Computed values

Formula  Symmetry  Case  Functional  Remark  Result
monoclinic H2 Li1 N1  C2/c  atomically thin sheet, 3 layers  HISS  -  computed band gap 4.8 eV
monoclinic Br4 Mn1 Pb1  P2/m  -  HSE06+D3  -  largest spin moment on one atom 4.580 μB
Cr2AgS4  I41/amd  Zn substituting for Ag, 1 in 4  DFT-PBEsol  -  substitution energy -1.4 eV
(11-20)-oriented rhombohedral In1 Sc1 Se2 surface  R3m  9.6 Å film  MVS  -  electron affinity 3.9 eV
rhombohedral Cu9 Mg1 Sn2  R-3m  -  optB88-vdW  doubtful: it includes the strain energy of another functional's geometry  formation energy 0.0 eV per atom
Ti5VN3  Cmmm  O substituting for N (site 4 of 4), 1 in 12  DFT-PBEsol  -  density of states within about 0.4 eV of the Fermi level 0.548 states/eV per atom
orthorhombic Al1 Ti4 V1  Amm2  -  DFT-r2SCAN  -  density 4.611 g/cm³; mean distance to the nearest neighbour 2.775 Å; lattice constant a 3.884 Å; lattice constant b 3.962 Å; lattice constant c 12.61 Å; mean distance from V to its 8 nearest neighbours 2.802 Å
rhombohedral Bi1 Cd2 O6 Sb1  R3  -  TM  -  volume 14 Å³ per atom
rhombohedral yttrium scandate  R-3  neutral scandium vacancy, 40-atom cell, from the pure elements  SevenNet-0 (machine-learned potential)  -  formation energy 13.1 eV
(100)-oriented tetragonal Co2 Cs1 P2 surface  I4/mmm  7.3 Å film  DFT-PBEsol  -  work function 3.8 eV
(11-20)-oriented rhombohedral Al3 Ga1 In1 P5 surface  R3m  7.8 Å film  HSE03  -  ionization energy 5.9 eV
tetragonal Cu1 In1 Pt2  I4/mmm  neutral copper vacancy, 32-atom cell  DFT-r2SCAN  -  density of states within about 0.4 eV of the Fermi level 0.301 states/eV per atom
(100)-oriented tetragonal Ga1 Mn1 Ni1 Pd1 surface  I-4m2  3.8 Å film  DFT-PBEsol  doubtful  spin polarisation near the Fermi level -0.72 %
orthorhombic Na1 O6 Sr1 Ta2  Cmmm  neutral oxygen vacancy (site 2 of 3), 30-atom cell  DFT-HSE06  -  density of states within about 0.4 eV of the Fermi level 0.197 states/eV per atom
rutile-type ruthenium(IV) oxide  -  selenium incorporated on the oxygen sublattice, 1 in 16  r2SCAN+D3(BJ)-ATM  -  density of states within about 0.4 eV of the Fermi level 0.585 states/eV per atom
tetragonal Pt9 Ti2 Zn1  P4/mmm  -  DFT-HSE06  -  density of states within about 0.4 eV of the Fermi level 0.421 states/eV per atom
monoclinic Ba4 Bi4 Ge1 Sn1  Cm  -  rVV10  doubtful: it includes the strain energy of another functional's geometry  energy of mixing from Ba2GeBi2 and Ba2SnBi2 in the C2/m structure 2.123 meV/atom
(100)-oriented tetragonal Au1 Ta1 W1 surface  P4/nmm  6.6 Å film  r2SCAN+SOC  -  surface energy 2.7 J/m²
tetragonal Ag3 Li1 Sc4 Se8  I-4  -  PET-OMat-S (machine-learned potential)  -  formation energy -1.2 eV per atom
CaPt3P  Pm  neutral Pt-on-Ca antisite, 30-atom cell, from the pure elements  r2SCAN+SOC  doubtful: it includes the strain energy of another functional's geometry  formation energy 3.6 eV
CoNiInSb  Pmma  neutral Co-on-Sb antisite, 32-atom cell  r2SCAN+rVV10  -  density of states within about 0.4 eV of the Fermi level 0.582 states/eV per atom; spin polarisation near the Fermi level -21.79 %; net spin moment of the cell 11.91 μB; largest spin moment on one atom 2.251 μB
MgZn2O3  P-3m1  (11-20) surface, 7.5 Å film  r2SCAN+D3(BJ)  -  electron affinity 3.9 eV
orthorhombic Al1 Mo1 O8 Sr4  Cmmm  -  r2SCAN+D3(BJ)  doubtful: differences from other cells or methods may come from unequal k-meshes, smearings or other settings  largest spin moment on one atom 0.588 μB
monoclinic Br1 Cs1 O3 U1  P2_1/m  -  MACE-MPA-0 (machine-learned potential)  -  volume 26 Å³ per atom